[DFT (PBEsol)] Cu, vacancy-assisted diffusion of substitutional Ga on Cu sites, path: the lowest for long-range travel (remark: a rival form or path lies close; this method missed its lab check): migration volume (positive if pressure raises the barrier) = 1.6 Å³, slope of the migration barrier with tensile biaxial strain in the (111) plane (minimum over orientations) = -26 meV/%, slope of the migration barrier with tensile biaxial strain in the (111) plane (maximum over orientations) = -16 meV/%, slope of the migration barrier with tensile strain under uniaxial stress along [100] (minimum over orientations) = -61 meV/%, slope of the migration barrier with tensile strain under uniaxial stress along [100] (maximum over orientations) = 27 meV/%
[r2SCAN meta-GGA] cubic Y2O3 in Ia-3, Ge_i migration, path: the lowest for long-range travel, charge 0 (remark: a rival form or path lies close; not checked against measurements): migration volume (positive if pressure raises the barrier) = 1.3 Å³, slope of the migration barrier with tensile biaxial strain in the (001) plane (minimum over orientations) = -148 meV/%, slope of the migration barrier with tensile biaxial strain in the (001) plane (maximum over orientations) = 146 meV/%, slope of the migration barrier with tensile strain under uniaxial stress along [110] (minimum over orientations) = -86 meV/%, slope of the migration barrier with tensile strain under uniaxial stress along [110] (maximum over orientations) = 99 meV/%